Computed values

We ran DFT-r2SCAN on I substituting for Se (site 3 of 5) in Ti3Se5 (P-1) (1 in 20) and found that its a-axis lattice constant is 6.271 angstrom, its unit cell dimension b is 7.153 angstrom, its unit cell dimension c is 8.691 angstrom, its average bond length at the dopant site (4 nearest neighbors) is 2.879 angstrom and its per-atom volume change ΔV/V<sub>0</sub> is 2.196 %.
When Y2CoZn (Fm-3m) is calculated with LDA (VWN), the DOS within ~0.4 eV of E<sub>F</sub> is 0.767 states/eV per atom.
We ran HSE06+D3(BJ) on an ultrathin sheet of HfTaS₂Se₂ (Cm) (1-layer) (remark: doubtful) and found that its electron work function is 5.38 eV.
When a (010)-oriented surface of PtNiCu<sub>6</sub> (C2/m, no. 12) (film thickness 7.3 Å) is calculated with EAM (force field), the specific surface energy is 1.85 J m-2.
We ran HSEsol+SOC on a (100)-oriented surface of Cd<sub>2</sub>Zn<sub>3</sub>S<sub>3</sub>Se<sub>2</sub> (Imm2, no. 44) (film thickness 7.9 Å) and found that its theoretical E<sub>gap</sub> is 2.67 eV.
We ran DFT-PBEsol on In<sub>2</sub>GaAlAs<sub>4</sub> (Amm2, no. 38) and found that its atomic volume is 25.4 A^3/atom.
We ran HISS on As substituting for Se (site 1 of 4) in 6R-TaSe2 (R3m) (1 in 16) (remark: doubtful: the cells may differ in a second way, such as a distortion that only some of them made, so their differences needn't come from the stated change) and found that its DOS within ~0.4 eV of E<sub>F</sub> is 0.380 states/eV per atom.
When a nanosheet of tellurium disulfide (C2, no. 5) (2 ML) is calculated with r2SCAN+D3(BJ), the ionization energy is 5.77 eV.
We ran DFT-PBEsol on Na<sub>3</sub>AgAu<sub>2</sub>C<sub>6</sub> (C2/m, no. 12) and found that its E<sub>form</sub> is 0.37 eV atom⁻¹.
When the neutral platinum vacancy (site 3 of 4) in YZr<sub>2</sub>Pt<sub>9</sub> (P4/mmm, no. 123) (supercell size: 24 atoms, reference: pure elements) is calculated with r2SCAN+SOC, the ΔE<sub>f</sub> is 2.28 eV.
We ran DFT-HSE06 on a (100)-oriented surface of Ga<sub>4</sub>AlSb<sub>5</sub> (I-4, no. 82) (film thickness 19.4 Å) (remark: doubtful: it includes the strain energy of another functional's geometry) and found that its specific surface energy is 0.76 J m-2.
We ran PET-OMat-S (machine-learned potential) on a (100)-oriented surface of ScAsS (P4/nmm, no. 129) (film thickness 9.1 Å) and found that its specific surface energy is 0.89 J m-2.
When neutral antisite phosphorus on the antimony sublattice in InGa<sub>3</sub>P<sub>2</sub>Sb<sub>2</sub> (P-4m2, no. 115) (32-atom host supercell) is calculated with DFT (LDA), the theoretical E<sub>LUMO</sub> − E<sub>HOMO</sub> is 0.015 eV.
When a (11-20)-oriented surface of Y<sub>2</sub>ScN<sub>3</sub> (P-3m1, no. 164) (film thickness 8.4 Å) is calculated with SOGGA (remark: doubtful: it includes the strain energy of another functional's geometry), the specific surface energy is 2.52 J m-2.
When a (100)-oriented surface of TiTaMo<sub>4</sub> (Cmmm, no. 65) (film thickness 6.7 Å) is calculated with v2-sregTM, the DOS within ~0.2 eV of E<sub>F</sub> is 1.181 states/eV per atom.
When NaZn<sub>2</sub>InS<sub>4</sub> (Cm, no. 8) is calculated with evGW@r2SCAN, the theoretical E<sub>gap</sub> is 3.27 eV.
We ran DFT-r2SCAN on P substituting for Se (site 1 of 2) in NbWS3Se (P3m1) (12.5% P) (remark: doubtful: the cells may differ in a second way, such as a distortion that only some of them made, so their differences needn't come from the stated change) and found that its DOS within ~0.4 eV of E<sub>F</sub> is 0.433 states/eV per atom.
We ran DFT-HSE06 on a silver-for-aluminum substitution in calcium titanate-type magnesium aluminum oxide (sublattice concentration 1/12) and found that its a-axis lattice constant is 2.815 angstrom, its unit cell dimension b is 9.265 angstrom, its unit cell dimension c is 9.370 angstrom, its average bond length at the dopant site (6 nearest neighbors) is 2.091 angstrom and its per-atom volume change ΔV/V<sub>0</sub> is 2.829 %.
We ran WC on a (010)-oriented surface of KAuSe (Cmcm, no. 63) (film thickness 12.2 Å) and found that its ionization energy is 4.42 eV.
We ran PET-MAD-S 1.6 (machine-learned potential) on Mg6ZrSc7 (Amm2) and found that its Debye temperature (elastic) is 360.9 K.
We ran DFT-r2SCAN on the (110) surface of Ag4Cu (P4/nmm) (8.1 Å film) and found that its electron work function is 4.24 eV.
We ran DFT-PBEsol on a potassium-for-rubidium substitution in cubic elpasolite Rb<sub>2</sub>NaHoF<sub>6</sub> (sublattice concentration 1/6) and found that its total magnetization of the cell is 12 μB and its largest single-site spin moment (m<sub>max</sub>) is 3.866 μB.
We ran MACE-MPA-0 (machine-learned potential) on a (100)-oriented surface of Y<sub>4</sub>Ga<sub>2</sub>O (I4/mmm, no. 139) (film thickness 11.2 Å) and found that its specific surface energy is 0.94 J m-2.
We ran DSH on a tellurium-for-selenium substitution (next to 3 Hf) in Hf<sub>2</sub>ZrS<sub>4</sub>Se<sub>2</sub> (P3m1, no. 156) (sublattice concentration 1/8) and found that its theoretical width of the largest electronic gap close to E<sub>F</sub> is 1.006 eV and its theoretical E<sub>LUMO</sub> − E<sub>HOMO</sub> is 1.006 eV.